## β-silicon nitride (P63/m), defect pair of an interstitial H atom and a P-for-Si substitution, charge +1, spin 1/2, about C1 symmetry, nucleus: N with 3 Si at 1.73 to 1.75 Å, 2.41 Å from the atom with the most spin
DD-PBE0 on HSE06 geometries results
remark: this charge is never the stable one
¹⁴N isotropic hyperfine coupling constant: 5.61 MHz
¹⁴N dipolar HFCC A_dip (A∥ = A_iso + 2A_dip): 2.85 MHz
CQ(¹⁴N): -2.35 MHz
site spin magnetisation (Voronoi-cell integration): 0.046 electrons

## GaN (gallium(III) nitride), defect pair of a missing Ga atom and a Ge-for-Ga substitution, charge -1, spin 1/2, about Cs symmetry, nucleus: N with 3 Ga at 1.85 to 1.86 Å, 3.49 Å from the atom with the most spin, mean of 2 alike
DD-PBE0 on HSE06 geometries results
¹⁴N isotropic hyperfine coupling constant: 3.21 MHz
¹⁴N dipolar HFCC A_dip (A∥ = A_iso + 2A_dip): 1.79 MHz
CQ(¹⁴N): -2.21 MHz
site spin magnetisation (Voronoi-cell integration): 0.034 electrons